{"compound": "ThZn₃Ga", "space_group": "I4mm, #107", "method": "DFT (r2SCAN)", "λ at the reflectance dip [nm]": 550, "reflectance at the local minimum of the reflection spectrum [%]": 55}
{"compound": "Ca₃Ru₂Ge₄", "space_group": "C2/m, #12", "method": "DFT (r2SCAN)", "λ at the reflectance dip [nm]": 570, "reflectance at the local minimum of the reflection spectrum [%]": 42}
{"compound": "1T-HfTe2", "space_group": "P-3m1", "method": "r²SCAN+rVV10", "λ at the reflectance dip [nm]": 430, "reflectance at the local minimum of the reflection spectrum [%]": 22}
{"compound": "CaY₂Te₃", "space_group": "Immm, #71", "method": "r²SCAN+rVV10", "λ at the reflectance dip [nm]": 550, "reflectance at the local minimum of the reflection spectrum [%]": 10}
{"compound": "YbCuSb2", "space_group": "P4/nmm", "method": "DFT (r2SCAN)", "λ at the reflectance dip [nm]": 490, "reflectance at the local minimum of the reflection spectrum [%]": 30}
{"compound": "Li₅Cu₄P₆", "space_group": "Immm, #71", "method": "DFT (r2SCAN)", "λ at the reflectance dip [nm]": 630, "reflectance at the local minimum of the reflection spectrum [%]": 20}
{"compound": "Rb₃Ag₂CaBr₉", "space_group": "P3̄m1, #164", "method": "r²SCAN+rVV10", "λ at the reflectance dip [nm]": 500, "reflectance at the local minimum of the reflection spectrum [%]": 0.0}
{"compound": "TbB₆", "space_group": "Pm3̄m, #221", "method": "DFT (r2SCAN)", "λ at the reflectance dip [nm]": 600, "reflectance at the local minimum of the reflection spectrum [%]": 4}
{"compound": "ScPdGa", "space_group": "P6₃/mmc, #194", "method": "DFT (r2SCAN)", "λ at the reflectance dip [nm]": 470, "reflectance at the local minimum of the reflection spectrum [%]": 42}
{"compound": "Gd₂AgHg", "space_group": "Fm3̄m, #225", "method": "DFT (r2SCAN)", "λ at the reflectance dip [nm]": 390, "reflectance at the local minimum of the reflection spectrum [%]": 35}
{"compound": "Y3RuIr2", "space_group": "P-3m1", "method": "DFT (r2SCAN)", "λ at the reflectance dip [nm]": 430, "reflectance at the local minimum of the reflection spectrum [%]": 32}
{"compound": "BaPtCuSb₂", "space_group": "P4/nmm, #129", "method": "DFT (r2SCAN)", "λ at the reflectance dip [nm]": 610, "reflectance at the local minimum of the reflection spectrum [%]": 34}